Q: What does HSE06 with spin-orbit coupling where it matters, at 300 K give for MgAs2Cl2 (space group P-3m1)?
A: The density-of-states mass of the holes in HSE06 is 0.80 mₑ.

Task: estimate the HSE06 with spin-orbit coupling where it matters, at 300 K result for AlSiP (space group P3m1).
Answer: density-of-states mass of the holes in HSE06 1.08 mₑ

Task: estimate the HSE06 hybrid DFT result for In2Zn4As3I5 (space group Amm2).
Answer: density-of-states mass of the holes in HSE06 1.13 mₑ, density-of-states mass of the electrons in HSE06 0.18 mₑ, complexity factor of the holes in HSE06 2.5, hole mass in HSE06, in the lightest direction 0.23 mₑ, hole mass in HSE06, in the heaviest direction 11.7 mₑ and least vertical distance from the holes' band to the next, near its edge, in HSE06 0.13 eV

Task: estimate the HSE06 with spin-orbit coupling where it matters, at 300 K result for VTl3O4 (space group Imm2).
Answer: density-of-states mass of the holes in HSE06 1.55 mₑ

Task: estimate the HSE06 with spin-orbit coupling where it matters, at 300 K result for Mg2HgTe3 (space group I-4m2).
Answer: density-of-states mass of the holes in HSE06 0.78 mₑ and density-of-states mass of the electrons in HSE06 0.15 mₑ

Task: estimate the HSE06 with spin-orbit coupling where it matters, at 300 K result for AlZnAsSe (space group R3m) (carriers: holes).
Answer: density-of-states mass of the holes in HSE06 0.53 mₑ

Q: What does HSE06 with spin-orbit coupling where it matters, at 300 K give for 3R-ScAgO2 (carriers: holes)?
A: The density-of-states mass of the holes in HSE06 is 4.29 mₑ.

Q: What does HSE06 with spin-orbit coupling where it matters, at 300 K give for FeTl3S4 (space group C2) (carriers: holes) (remark: without spin-orbit coupling)?
A: The density-of-states mass of the holes in HSE06 is 1.91 mₑ.

Task: estimate the HSE06 with spin-orbit coupling where it matters, at 300 K result for ilmenite-type SnTiO3.
Answer: density-of-states mass of the holes in HSE06 0.48 mₑ

Q: What does HSE06 with spin-orbit coupling where it matters, at 300 K give for Mg3As2 (space group P42/nmc)?
A: The density-of-states mass of the holes in HSE06 is 1.25 mₑ.

Q: What does HSE06 with spin-orbit coupling where it matters, at 300 K give for Si16BC14N (space group Pmm2) (carriers: holes)?
A: The density-of-states mass of the holes in HSE06 is 2.30 mₑ.

Task: estimate the HSE06 with spin-orbit coupling where it matters, at 300 K result for LiGa2AsS2 (space group I-4m2).
Answer: density-of-states mass of the holes in HSE06 0.74 mₑ

Q: What does HSE06 with spin-orbit coupling where it matters, at 300 K give for Mo3FeS4 (space group P-1) (remark: without spin-orbit coupling)?
A: The density-of-states mass of the holes in HSE06 is 2.50 mₑ.

Q: What does HSE06 with spin-orbit coupling where it matters, at 300 K give for tetragonal TlF (space group P4/nmm)?
A: The density-of-states mass of the holes in HSE06 is 1.62 mₑ.

Task: estimate the HSE06 with spin-orbit coupling where it matters, at 300 K result for MgAg2Te2 (space group P-3m1).
Answer: density-of-states mass of the holes in HSE06 1.70 mₑ and density-of-states mass of the electrons in HSE06 0.77 mₑ

Task: estimate the HSE06 with spin-orbit coupling where it matters, at 300 K result for CsSmCdTe3 (space group Cmcm) (remark: without spin-orbit coupling).
Answer: density-of-states mass of the holes in HSE06 0.71 mₑ and density-of-states mass of the electrons in HSE06 0.78 mₑ